DFT results

We ran PBE on monoclinic GaAl₂AsSb₂ (Pm) (strained +1.5% in shear between [010] and [100]) and found that its average distance from each atom to its closest neighbor is 2.578 Å, its shortest center-to-vertex distance in the As coordination polyhedron is 2.492 Å and its longest center-to-vertex distance in the As coordination polyhedron is 2.584 Å. We ran PBEsol on a sheet of InS (+1.6% uniaxial strain in its plane, at right angles to a shortest lattice vector) and found that its average distance from each atom to its closest neighbor is 2.520 Å, its distance between the outermost atomic planes is 5.133 Å, its shortest center-to-vertex distance in the S coordination polyhedron is 2.520 Å, its longest center-to-vertex distance in the S coordination polyhedron is 2.528 Å and its lateral strain ε_lat (in-plane) is -0.444 %.